Relaxed structures from a DFT study of Ti(CH3)Cl3 adsorbed on Al-terminated Al3Ti(110) precovered with 17.1 Al per nm²

They can include metastable forms and reference structures, such as a clean host or a free molecule. Learned potentials proposed many of the starting structures, and made any amorphous part.

A slab (Al90CCl3H3Ti19), relaxed in rev-vdW-DF2 with the first 48 atoms held:
116
Lattice="10.842 0 0 -2.7105 12.9145 0 0 0 30" pbc="T T F"
Al 1.355 2.152 6
Al 4.066 2.152 6
Al 6.776 2.152 6
Al 9.487 2.152 6
Al -1.355 6.457 6
Al 1.355 6.457 6
Al 4.066 6.457 6
Al 6.776 6.457 6
Al -1.355 10.762 6
Al 1.355 10.762 6
Al 4.066 10.762 6
Al 6.776 10.762 6
Al 0 0 7.355
Ti 2.711 0 7.355
Al 5.421 0 7.355
Ti 8.132 0 7.355
Ti 0 4.305 7.355
Al 2.71 4.305 7.355
Ti 5.421 4.305 7.355
Al 8.132 4.305 7.355
Al 0 8.61 7.355
Ti 2.711 8.61 7.355
Al 5.421 8.61 7.355
Ti 8.131 8.61 7.355
Al 1.355 2.152 8.71
Al 4.066 2.152 8.71
Al 6.776 2.152 8.71
Al 9.487 2.152 8.71
Al -1.355 6.457 8.71
Al 1.355 6.457 8.71
Al 4.066 6.457 8.71
Al 6.776 6.457 8.71
Al -1.355 10.762 8.71
Al 1.355 10.762 8.71
Al 4.066 10.762 8.71
Al 6.776 10.762 8.71
Ti 0 0 10.066
Al 2.711 0 10.066
Ti 5.421 0 10.066
Al 8.132 0 10.066
Al 0 4.305 10.066
Ti 2.71 4.305 10.066
Al 5.421 4.305 10.066
Ti 8.132 4.305 10.066
Ti 0 8.61 10.066
Al 2.711 8.61 10.066
Ti 5.421 8.61 10.066
Al 8.131 8.61 10.066
Al 1.356 2.153 11.408
Al 4.065 2.153 11.409
Al 6.777 2.153 11.408
Al 9.487 2.153 11.41
Al -1.354 6.457 11.409
Al 1.355 6.458 11.411
Al 4.066 6.457 11.409
Al 6.776 6.457 11.409
Al -1.355 10.763 11.41
Al 1.356 10.763 11.409
Al 4.066 10.762 11.41
Al 6.776 10.761 11.408
Ti 2.711 0.001 12.713
Ti 8.132 0.005 12.71
Ti 0 4.306 12.713
Ti 5.421 4.305 12.712
Ti 2.711 8.61 12.715
Ti 8.132 8.609 12.713
Al 0 0.002 12.857
Al 5.421 0.003 12.857
Al 2.711 4.308 12.86
Al 8.131 4.308 12.86
Al 0.001 8.611 12.862
Al 5.421 8.609 12.861
Al 1.356 2.158 14.13
Al 4.065 2.155 14.13
Al 6.776 2.157 14.131
Al 9.487 2.156 14.132
Al -1.355 6.46 14.134
Al 1.356 6.461 14.133
Al 4.066 6.46 14.133
Al 6.776 6.46 14.129
Al -1.356 10.765 14.134
Al 1.355 10.766 14.133
Al 4.066 10.767 14.125
Al 6.775 10.764 14.124
Al 2.709 0.006 15.519
Al 8.126 0.016 15.515
Al 0.003 4.314 15.518
Al 5.421 4.309 15.517
Al 2.71 8.619 15.523
Al 8.128 8.616 15.52
Al 0.001 0.02 15.726
Al 5.416 0.01 15.735
Al 2.713 4.319 15.745
Al 8.134 4.31 15.739
Al -0.004 8.623 15.747
Al 5.422 8.629 15.75
Al 6.769 10.808 16.945
Al 1.357 2.164 16.973
Al 4.066 2.162 16.968
Al 6.777 2.158 16.976
Al 9.487 2.164 16.972
Al -1.356 6.467 16.976
Al 1.354 6.47 16.972
Al 4.067 6.474 16.984
Al 6.775 6.457 16.957
Al -1.365 10.78 16.971
Al 1.349 10.78 16.976
Al 4.055 10.775 16.958
H 7.255 8.667 19.202
Cl 3.854 8.778 19.832
C 7.178 8.549 20.298
Cl 5.978 11.719 20.346
H 7.016 7.487 20.547
H 8.102 8.913 20.777
Ti 5.566 9.633 20.947
Cl 5.463 9.32 23.115

A slab (Al90CCl3H3Ti19), relaxed in rev-vdW-DF2 with the first 48 atoms held:
116
Lattice="10.842 0 0 -2.7105 12.9145 0 0 0 30" pbc="T T F"
Al 1.355 2.152 6
Al 4.066 2.152 6
Al 6.776 2.152 6
Al 9.487 2.152 6
Al -1.355 6.457 6
Al 1.355 6.457 6
Al 4.066 6.457 6
Al 6.776 6.457 6
Al -1.355 10.762 6
Al 1.355 10.762 6
Al 4.066 10.762 6
Al 6.776 10.762 6
Al 0 0 7.355
Ti 2.711 0 7.355
Al 5.421 0 7.355
Ti 8.132 0 7.355
Ti 0 4.305 7.355
Al 2.71 4.305 7.355
Ti 5.421 4.305 7.355
Al 8.132 4.305 7.355
Al 0 8.61 7.355
Ti 2.711 8.61 7.355
Al 5.421 8.61 7.355
Ti 8.131 8.61 7.355
Al 1.355 2.152 8.71
Al 4.066 2.152 8.71
Al 6.776 2.152 8.71
Al 9.487 2.152 8.71
Al -1.355 6.457 8.71
Al 1.355 6.457 8.71
Al 4.066 6.457 8.71
Al 6.776 6.457 8.71
Al -1.355 10.762 8.71
Al 1.355 10.762 8.71
Al 4.066 10.762 8.71
Al 6.776 10.762 8.71
Ti 0 0 10.066
Al 2.711 0 10.066
Ti 5.421 0 10.066
Al 8.132 0 10.066
Al 0 4.305 10.066
Ti 2.71 4.305 10.066
Al 5.421 4.305 10.066
Ti 8.132 4.305 10.066
Ti 0 8.61 10.066
Al 2.711 8.61 10.066
Ti 5.421 8.61 10.066
Al 8.131 8.61 10.066
Al 1.355 2.152 11.408
Al 4.066 2.152 11.409
Al 6.776 2.152 11.408
Al 9.487 2.152 11.409
Al -1.355 6.458 11.408
Al 1.355 6.457 11.409
Al 4.066 6.457 11.41
Al 6.776 6.457 11.411
Al -1.355 10.763 11.411
Al 1.355 10.762 11.409
Al 4.066 10.762 11.411
Al 6.776 10.762 11.41
Ti 2.711 0.001 12.712
Ti 8.131 0 12.712
Ti 0 4.301 12.709
Ti 5.421 4.304 12.711
Ti 2.711 8.611 12.715
Ti 8.132 8.611 12.716
Al 0 0 12.861
Al 5.421 0 12.86
Al 2.711 4.302 12.858
Al 8.131 4.302 12.858
Al 0 8.611 12.857
Al 5.421 8.609 12.863
Al 1.355 2.151 14.132
Al 4.066 2.151 14.13
Al 6.776 2.151 14.13
Al 9.487 2.15 14.131
Al -1.355 6.455 14.126
Al 1.355 6.455 14.125
Al 4.065 6.454 14.134
Al 6.777 6.454 14.134
Al -1.356 10.764 14.132
Al 1.355 10.764 14.132
Al 4.066 10.762 14.133
Al 6.776 10.762 14.134
Al 2.71 0.001 15.518
Al 0 4.3 15.514
Al 5.421 4.304 15.516
Al 2.711 8.608 15.524
Al 8.131 8.607 15.524
Al 5.421 12.911 15.516
Al 2.712 4.303 15.738
Al 8.131 4.302 15.737
Al 0 8.607 15.729
Al 5.421 8.603 15.746
Al -2.709 12.909 15.748
Al 2.709 12.908 15.743
Al 6.776 2.15 16.971
Al 1.355 2.153 16.976
Al 4.066 2.151 16.968
Al 9.487 2.151 16.971
Al 4.065 6.448 16.977
Al 6.778 6.448 16.973
Al 1.356 6.453 16.952
Al 9.486 6.452 16.957
Al -1.355 10.753 16.976
Al 1.355 10.753 16.981
Al 4.066 10.76 16.97
Al 6.776 10.76 16.975
Cl 1.831 8.57 19.792
Cl 9.022 8.598 19.826
Cl -0.017 5.386 20.448
Ti 0.005 7.595 20.585
C 0.031 7.998 22.593
H 0.04 9.088 22.742
H 0.936 7.549 23.032
H -0.868 7.561 23.055

A slab (Al90CCl3H3Ti19), relaxed in rev-vdW-DF2 with the first 48 atoms held:
116
Lattice="10.842 0 0 -2.7105 12.9145 0 0 0 30" pbc="T T F"
Al 1.355 2.152 6
Al 4.066 2.152 6
Al 6.776 2.152 6
Al 9.487 2.152 6
Al -1.355 6.457 6
Al 1.355 6.457 6
Al 4.066 6.457 6
Al 6.776 6.457 6
Al -1.355 10.762 6
Al 1.355 10.762 6
Al 4.066 10.762 6
Al 6.776 10.762 6
Al 0 0 7.355
Ti 2.711 0 7.355
Al 5.421 0 7.355
Ti 8.132 0 7.355
Ti 0 4.305 7.355
Al 2.71 4.305 7.355
Ti 5.421 4.305 7.355
Al 8.132 4.305 7.355
Al 0 8.61 7.355
Ti 2.711 8.61 7.355
Al 5.421 8.61 7.355
Ti 8.131 8.61 7.355
Al 1.355 2.152 8.71
Al 4.066 2.152 8.71
Al 6.776 2.152 8.71
Al 9.487 2.152 8.71
Al -1.355 6.457 8.71
Al 1.355 6.457 8.71
Al 4.066 6.457 8.71
Al 6.776 6.457 8.71
Al -1.355 10.762 8.71
Al 1.355 10.762 8.71
Al 4.066 10.762 8.71
Al 6.776 10.762 8.71
Ti 0 0 10.066
Al 2.711 0 10.066
Ti 5.421 0 10.066
Al 8.132 0 10.066
Al 0 4.305 10.066
Ti 2.71 4.305 10.066
Al 5.421 4.305 10.066
Ti 8.132 4.305 10.066
Ti 0 8.61 10.066
Al 2.711 8.61 10.066
Ti 5.421 8.61 10.066
Al 8.131 8.61 10.066
Al 1.356 2.153 11.409
Al 4.066 2.153 11.411
Al 6.777 2.153 11.409
Al 9.486 2.152 11.409
Al -1.355 6.456 11.408
Al 1.355 6.458 11.41
Al 4.066 6.458 11.409
Al 6.776 6.457 11.41
Al -1.355 10.763 11.41
Al 1.356 10.763 11.408
Al 4.066 10.763 11.409
Al 6.777 10.763 11.408
Ti 2.711 0.001 12.713
Ti 8.132 0 12.712
Ti 0.001 4.304 12.713
Ti 5.422 4.305 12.715
Ti 2.711 8.611 12.713
Ti 8.132 8.614 12.71
Al 0 0.003 12.86
Al 5.421 0.004 12.86
Al 2.711 4.307 12.862
Al 8.132 4.304 12.861
Al 0 8.612 12.856
Al 5.422 8.613 12.857
Al 1.356 2.156 14.134
Al 4.066 2.156 14.133
Al 6.777 2.156 14.133
Al 9.486 2.156 14.129
Al -1.356 6.459 14.124
Al 1.354 6.461 14.133
Al 4.066 6.461 14.133
Al 6.776 6.462 14.126
Al -1.355 10.766 14.133
Al 1.356 10.767 14.13
Al 4.065 10.765 14.131
Al 6.776 10.767 14.131
Al 2.714 0.01 15.518
Al 8.132 0.004 15.517
Al -0.003 4.311 15.52
Al 5.421 4.314 15.523
Al 2.709 8.616 15.519
Al 8.126 8.626 15.515
Al 0.003 0.005 15.739
Al 5.424 0.014 15.745
Al 2.707 4.319 15.747
Al 8.133 4.325 15.75
Al 0.001 8.631 15.726
Al 5.416 8.62 15.735
Al -1.362 6.504 16.944
Al 1.355 2.163 16.976
Al 4.065 2.166 16.972
Al 6.778 2.17 16.983
Al 9.486 2.152 16.957
Al 1.346 6.476 16.971
Al 4.06 6.475 16.976
Al 6.766 6.471 16.959
Al -1.355 10.774 16.972
Al 1.357 10.773 16.973
Al 4.066 10.772 16.968
Al 6.777 10.768 16.976
H -0.823 4.363 19.207
Cl 6.608 4.481 19.836
C 9.937 4.249 20.303
Cl 8.739 7.42 20.331
H 9.774 3.188 20.556
H 0.016 4.616 20.785
Ti 8.324 5.338 20.944
Cl 8.223 5.037 23.114

A slab (Al90CCl3H3Ti19), relaxed in rev-vdW-DF2 with the first 48 atoms held:
116
Lattice="10.842 0 0 -2.7105 12.9145 0 0 0 30" pbc="T T F"
Al 1.355 2.152 6
Al 4.066 2.152 6
Al 6.776 2.152 6
Al 9.487 2.152 6
Al -1.355 6.457 6
Al 1.355 6.457 6
Al 4.066 6.457 6
Al 6.776 6.457 6
Al -1.355 10.762 6
Al 1.355 10.762 6
Al 4.066 10.762 6
Al 6.776 10.762 6
Al 0 0 7.355
Ti 2.711 0 7.355
Al 5.421 0 7.355
Ti 8.132 0 7.355
Ti 0 4.305 7.355
Al 2.71 4.305 7.355
Ti 5.421 4.305 7.355
Al 8.132 4.305 7.355
Al 0 8.61 7.355
Ti 2.711 8.61 7.355
Al 5.421 8.61 7.355
Ti 8.131 8.61 7.355
Al 1.355 2.152 8.71
Al 4.066 2.152 8.71
Al 6.776 2.152 8.71
Al 9.487 2.152 8.71
Al -1.355 6.457 8.71
Al 1.355 6.457 8.71
Al 4.066 6.457 8.71
Al 6.776 6.457 8.71
Al -1.355 10.762 8.71
Al 1.355 10.762 8.71
Al 4.066 10.762 8.71
Al 6.776 10.762 8.71
Ti 0 0 10.066
Al 2.711 0 10.066
Ti 5.421 0 10.066
Al 8.132 0 10.066
Al 0 4.305 10.066
Ti 2.71 4.305 10.066
Al 5.421 4.305 10.066
Ti 8.132 4.305 10.066
Ti 0 8.61 10.066
Al 2.711 8.61 10.066
Ti 5.421 8.61 10.066
Al 8.131 8.61 10.066
Al 1.355 2.152 11.407
Al 4.066 2.152 11.409
Al 6.776 2.152 11.408
Al 9.487 2.152 11.409
Al -1.355 6.457 11.408
Al 1.355 6.457 11.409
Al 4.066 6.457 11.409
Al 6.776 6.457 11.411
Al -1.355 10.762 11.411
Al 1.355 10.762 11.409
Al 4.065 10.762 11.411
Al 6.776 10.762 11.41
Ti 2.71 0.002 12.712
Ti 8.131 0.001 12.711
Ti 0 4.3 12.707
Ti 5.421 4.304 12.712
Ti 2.71 8.61 12.717
Ti 8.131 8.61 12.717
Al -0.001 0.001 12.86
Al 5.421 0.001 12.859
Al 2.71 4.303 12.859
Al 8.131 4.303 12.859
Al 0 8.61 12.858
Al 5.421 8.61 12.861
Al 1.355 2.151 14.131
Al 4.066 2.152 14.131
Al 6.776 2.151 14.13
Al 9.486 2.15 14.13
Al -1.355 6.454 14.127
Al 1.355 6.454 14.127
Al 4.065 6.456 14.133
Al 6.776 6.456 14.133
Al -1.356 10.764 14.131
Al 1.355 10.764 14.131
Al 4.065 10.763 14.133
Al 6.776 10.763 14.133
Al 2.709 0.003 15.519
Al -0.001 4.296 15.509
Al 5.42 4.306 15.517
Al 2.71 8.609 15.525
Al 8.129 8.609 15.525
Al 5.42 12.912 15.515
Al 2.71 4.305 15.741
Al 8.13 4.303 15.739
Al -0.001 8.609 15.726
Al 5.42 8.608 15.743
Al -2.71 12.909 15.744
Al 2.708 12.909 15.742
Al 1.354 2.153 16.974
Al 4.065 2.152 16.967
Al 6.775 2.15 16.971
Al 9.486 2.151 16.967
Al 1.355 6.457 16.957
Al 4.065 6.454 16.977
Al 6.776 6.453 16.973
Al 9.485 6.455 16.958
Al -1.357 10.753 16.975
Al 1.354 10.753 16.98
Al 4.065 10.763 16.97
Al 6.774 10.764 16.973
Cl 1.775 8.662 19.793
Cl 9.001 8.72 19.789
H -0.083 5.67 19.962
Ti -0.044 8.112 20.931
C -0.08 6.064 20.992
H -0.992 5.739 21.52
H 0.813 5.706 21.529
Cl -0.037 8.789 23.019

A slab (Al90CCl3H3Ti19), relaxed in rev-vdW-DF2 with the first 48 atoms held:
116
Lattice="10.842 0 0 -2.7105 12.9145 0 0 0 30" pbc="T T F"
Al 1.355 2.152 6
Al 4.066 2.152 6
Al 6.776 2.152 6
Al 9.487 2.152 6
Al -1.355 6.457 6
Al 1.355 6.457 6
Al 4.066 6.457 6
Al 6.776 6.457 6
Al -1.355 10.762 6
Al 1.355 10.762 6
Al 4.066 10.762 6
Al 6.776 10.762 6
Al 0 0 7.355
Ti 2.711 0 7.355
Al 5.421 0 7.355
Ti 8.132 0 7.355
Ti 0 4.305 7.355
Al 2.71 4.305 7.355
Ti 5.421 4.305 7.355
Al 8.132 4.305 7.355
Al 0 8.61 7.355
Ti 2.711 8.61 7.355
Al 5.421 8.61 7.355
Ti 8.131 8.61 7.355
Al 1.355 2.152 8.71
Al 4.066 2.152 8.71
Al 6.776 2.152 8.71
Al 9.487 2.152 8.71
Al -1.355 6.457 8.71
Al 1.355 6.457 8.71
Al 4.066 6.457 8.71
Al 6.776 6.457 8.71
Al -1.355 10.762 8.71
Al 1.355 10.762 8.71
Al 4.066 10.762 8.71
Al 6.776 10.762 8.71
Ti 0 0 10.066
Al 2.711 0 10.066
Ti 5.421 0 10.066
Al 8.132 0 10.066
Al 0 4.305 10.066
Ti 2.71 4.305 10.066
Al 5.421 4.305 10.066
Ti 8.132 4.305 10.066
Ti 0 8.61 10.066
Al 2.711 8.61 10.066
Ti 5.421 8.61 10.066
Al 8.131 8.61 10.066
Al 1.356 2.152 11.409
Al 4.066 2.152 11.409
Al 6.777 2.152 11.409
Al 9.487 2.153 11.411
Al -1.355 6.458 11.409
Al 1.355 6.457 11.41
Al 4.066 6.456 11.408
Al 6.777 6.458 11.41
Al -1.355 10.763 11.409
Al 1.356 10.763 11.408
Al 4.066 10.763 11.41
Al 6.777 10.763 11.408
Ti 2.711 0 12.712
Ti 8.133 0.001 12.713
Ti 0.001 4.305 12.715
Ti 5.422 4.304 12.713
Ti 2.711 8.614 12.71
Ti 8.132 8.61 12.713
Al 0.001 0.003 12.86
Al 5.421 0.003 12.86
Al 2.711 4.304 12.861
Al 8.133 4.307 12.862
Al 0.001 8.612 12.857
Al 5.421 8.612 12.856
Al 1.357 2.155 14.133
Al 4.066 2.155 14.128
Al 6.777 2.155 14.134
Al 9.488 2.156 14.134
Al -1.355 6.46 14.133
Al 1.356 6.461 14.127
Al 4.066 6.459 14.124
Al 6.776 6.461 14.133
Al -1.355 10.765 14.13
Al 1.355 10.766 14.131
Al 4.066 10.766 14.132
Al 6.777 10.767 14.13
Al 2.712 0.003 15.516
Al 8.136 0.009 15.518
Al 0.002 4.314 15.523
Al 5.419 4.31 15.521
Al 2.707 8.625 15.515
Al 8.132 8.615 15.519
Al 0.004 0.013 15.745
Al 5.425 0.004 15.738
Al 8.13 4.318 15.747
Al -0.003 8.619 15.735
Al 5.424 8.63 15.726
Al 2.714 4.324 15.75
Al 4.061 6.504 16.946
Al 4.066 2.149 16.955
Al 1.358 2.168 16.983
Al 6.777 2.161 16.975
Al 9.487 2.165 16.973
Al -1.359 6.474 16.977
Al 1.347 6.47 16.961
Al 6.769 6.475 16.97
Al -1.354 10.771 16.968
Al 1.357 10.767 16.975
Al 4.067 10.773 16.972
Al 6.779 10.773 16.973
H 4.667 4.32 19.186
Cl 1.263 4.456 19.845
C 4.593 4.194 20.282
Cl 3.425 7.372 20.341
H 4.422 3.131 20.523
H 5.521 4.546 20.76
Ti 2.995 5.29 20.945
Cl 2.911 4.972 23.113
